According to PBEsol, hexagonal HfSiC2 (space group P6_3mc) has a hole conductivity effective mass (directional harmonic mean) of 0.395 m_e, a Voigt–Reuss–Hill shear modulus of 55.20 GPa, an isotropic Young's modulus in the Voigt–Reuss–Hill (VRH) scheme of 149.5 GPa, a C11 of 287.2 GPa and a C12 of 99.52 GPa.

According to r2SCAN, Al6WO12 (space group R-3) (at 6 GPa) has a relative volume variation of -2.347 %.

According to PBEsol, orthorhombic Au4CuGa intermetallic (space group Cmmm) (remark: without LO-TO splitting) has a maximum zone-center phonon frequency (no LO-TO splitting) of 182 cm-1.

At the PBEsol level, Y2PdGe (space group Amm2) shows a transverse wave speed c_T in a polycrystalline solid of 2.387 km s⁻¹ and a Debye characteristic temperature from elastic data of 283.2 K.

According to MACE-MPA-0 (machine-learned potential), tetragonal Mg2MoPt3 intermetallic (space group P4/mmm) has a Voigt–Reuss–Hill shear modulus of 81.69 GPa, an isotropic Young's modulus in the Voigt–Reuss–Hill (VRH) scheme of 211.0 GPa, a C11 of 289.9 GPa, a C12 of 93.61 GPa, a C13 of 132.7 GPa and a C33 of 221.7 GPa.

At the HISS level, B2 MnPd (space group Pm-3m) (+1% biaxial strain in the (110) plane) (remark: not the ground state) shows a near-Fermi-level density of states (DOS, window half-width ≈ 0.2 eV) of 0.316 states/eV per atom, a spin polarization ratio near the Fermi energy of -14.05 %, a maximum site-projected spin moment of 4.561 μ_B, an energy difference ΔE with respect to the unstrained lattice of -1.525 meV/atom and a mean in-plane stress (negative in compression) of 0.969 GPa. Experimentally, unstrained MnPd (CuAuI type, P4/mmm) has an ordered moment of 4.4 μB (for Mn, 298 K, neutron diffraction).

At the SevenNet-l3i5 (machine-learned potential) level, hexagonal RuPd5 intermetallic (space group P-62m) shows a lowest optical phonon frequency at Γ (imaginary shown as negative) of 92.69 cm-1.

According to WC, tetragonal digallium tritelluride (Ga2Te3) (space group I4_1md) has an atomic volume of 34.5 Å^3/atom.

According to r2SCAN, cubic barium aluminum oxide Ba3AlO (space group Pm-3m) has a ρ of 4.618 g/cm^3, a mean nearest-neighbour distance of 2.961 angstrom, a cell length a of 5.469 angstrom and a mean distance d_avg of the 2 nearest atoms from the Ba site of 2.735 angstrom.

At the GW (G0W0@r2SCAN) level, monoclinic ordered Mg0.25Zn0.75S0.5Te0.5 (space group C2) (uniaxial strain ∥ [100]: +1.6%) shows a calculated bandgap of 2.98 eV.

According to LDA, orthorhombic titanium nitride Ti4N (space group Cmmm) (remark: without LO-TO splitting) has a maximum zone-center phonon frequency (no LO-TO splitting) of 627 cm-1.

According to AM05, cubic VNb intermetallic (space group Fd-3m) (remark: without LO-TO splitting) has a maximum zone-center phonon frequency (no LO-TO splitting) of 242 cm-1.

According to BEEF-vdW, trigonal Sr3SSe2 (space group P-3m1) has a calculated bandgap of 2.46 eV.

At the LDA level, hexagonal calcium cadmium silicide CaCdSi (space group P6_3/mmc) (remark: without LO-TO splitting) shows a maximum zone-center phonon frequency (no LO-TO splitting) of 301 cm-1.

According to MS-PBEl, monoclinic ordered Hf0.5Zr0.5SeTe (space group C2/m) (ε_biax = -0.8% in the (100) plane) has a calculated bandgap of 0.00 eV.

According to PET-OMat-S+D3(BJ) (machine-learned potential), In2GaN3 (space group P-3m1) (-0.75% uniaxial strain along [0001]) has an energy difference ΔE with respect to the unstrained lattice of 0.748 meV/atom and an axial stress under uniaxial loading (tensile positive) of -2.706 GPa.

According to PBEsol, triclinic Pb3Sr2BaSe5S (space group P1) has a bulk modulus K of 49 GPa.

At the PBEsol level, Ti6Ga2C (space group P4/mmm) shows an enthalpy of formation of -0.53 eV atom⁻¹.

According to HSE06, WAlS4 (space group C2/m) has a calculated smallest direct gap of 1.125 eV.

At the r2SCAN level, ZrAl3-type InPd3 (space group I4/mmm) (uniaxial strain ∥ [001]: +1%) shows a near-Fermi-level density of states (DOS, window half-width ≈ 0.2 eV) of 0.320 states/eV per atom, an energy difference ΔE with respect to the unstrained lattice of 0.374 meV/atom and an axial stress under uniaxial loading (tensile positive) of 0.706 GPa.

At the PET-OMAD-S (machine-learned potential) level, tetragonal lanthanum silver silicide LaAgSi (space group I4_1md) shows an atomic volume of 22.9 Å^3/atom.

According to PBEsol, cubic hafnium lead oxide Hf3PbO8 (space group P-43m) (remark: without LO-TO splitting) has a maximum zone-center phonon frequency (no LO-TO splitting) of 663 cm-1.

According to r2SCAN, Fe8Ga2AlZn (space group P-1) has a ρ of 7.670 g/cm^3, a mean nearest-neighbour distance of 2.466 angstrom, a cell length a of 4.814 angstrom, a b-axis lattice constant of 4.823 angstrom, a unit-cell edge length c of 6.498 angstrom and a mean bond length at the Al site for 14-fold coordination of 2.675 angstrom.

According to SevenNet-0 (machine-learned potential), tetragonal tungsten digermanide (WGe2) (space group I4/mmm) has an enthalpy of formation of -0.02 eV atom⁻¹.